DFT results

1. Mg5InGa in Ima2: r²SCAN photon-energy span of the hyperbolic band 0.00 eV, chroma √(a*² + b*²) 2, color coordinate L* 90, redness (a*) 1, colour coordinate b* -1, smallest principal value of ħω_p 4.96 eV
2. Sn5Li13 in P-3m1: r²SCAN photon-energy span of the hyperbolic band 0.00 eV, chroma √(a*² + b*²) 8, color coordinate L* 64, redness (a*) 5, colour coordinate b* -7, smallest principal value of ħω_p 2.85 eV
3. Zn2PtTi in Fm-3m: r2SCAN+rVV10 photon-energy span of the hyperbolic band 0.00 eV, chroma √(a*² + b*²) 17, color coordinate L* 77, redness (a*) -7, colour coordinate b* 16, smallest principal value of ħω_p 2.76 eV
4. Mg2PdCd in Fm-3m: r²SCAN photon-energy span of the hyperbolic band 0.00 eV, chroma √(a*² + b*²) 9, color coordinate L* 88, redness (a*) -8, colour coordinate b* -3, smallest principal value of ħω_p 8.05 eV
5. MoZn3 in Pm-3m: r²SCAN photon-energy span of the hyperbolic band 0.00 eV, chroma √(a*² + b*²) 8, color coordinate L* 71, redness (a*) 1, colour coordinate b* -8, smallest principal value of ħω_p 4.02 eV
6. Sr2Mg3Al in R-3m: r²SCAN photon-energy span of the hyperbolic band 0.00 eV, chroma √(a*² + b*²) 12, color coordinate L* 86, redness (a*) 2, colour coordinate b* 12, smallest principal value of ħω_p 4.03 eV
7. PtPdCaGe2 in I-4m2: r²SCAN photon-energy span of the hyperbolic band 0.00 eV, chroma √(a*² + b*²) 19, color coordinate L* 76, redness (a*) -1, colour coordinate b* 19, smallest principal value of ħω_p 5.32 eV
8. BaSrTl6 in P-6m2: r²SCAN photon-energy span of the hyperbolic band 0.00 eV, chroma √(a*² + b*²) 3, color coordinate L* 87, redness (a*) 0.00, colour coordinate b* 3, smallest principal value of ħω_p 3.66 eV